| Compound | Symmetry | Theory | Volume [Å³ per atom] |
|---|---|---|---|
| SrAu2Cd | R-3m, no. 166 | HSE06 hybrid DFT | 25.4 |